First-principles data

[DD-r²SCAN] c-indium oxide, O-site Te, spin-polarized, total moment 0 μB at charge state +6 and 1 μB at charge state +5, not the lowest-energy structure but a metastable one at charge state +6 (remark: it has rearranged away from the named sites; a lower state was found; one charge is never the lowest (negative U); an unsure charge correction; one vibration describes it poorly; from an extrapolated curve; such values missed their lab check): electron–phonon coupling strength (Huang–Rhys factor) in charge state +5, from the geometry of charge state +6 = 82
[DD-r²SCAN] hexagonal boron nitride, antisite B on the N sublattice, μ_tot(q = -1) = 1 μB, μ_tot(q = -2) = 0 μB (remark: one vibration describes it poorly; such values missed their lab check): electron–phonon coupling strength (Huang–Rhys factor) in charge state -1, from the geometry of charge state -2 = 31, 1D effective phonon energy ħΩ, charge -1, -1/-2 CCD = 39 meV, electron–phonon coupling strength (Huang–Rhys factor) in charge state -2, from the geometry of charge state -1 = 13, 1D effective phonon energy ħΩ, charge -2, -1/-2 CCD = 62 meV, PL band width W(0 K) for hole capture by the -2 state = 0.57 eV